Computed values

PET-OMat-S (machine-learned potential) gives silicon replacing bismuth (site 1 of 3) in Bi<sub>3</sub>V<sub>3</sub>N<sub>8</sub> [No. 6] (1 in 6) an energy of substitution of -2.09 eV.
DFT (PBE) gives the Mg<sub>2</sub>CdZnO<sub>4</sub> (11-20) surface [No. 160] (7.8 Å film) a valence band maximum below the vacuum level of 5.81 eV.
DFT (LDA) gives the In<sub>2</sub>Al<sub>2</sub>N<sub>3</sub>As (010) surface [No. 8] (3.5 Å film) a theoretical E<sub>gap</sub> of 1.87 eV.
SCAN gives the In<sub>4</sub>AlP<sub>2</sub>As<sub>3</sub> (100) surface [No. 5] (4.7 Å film) a work function Φ of 4.34 eV.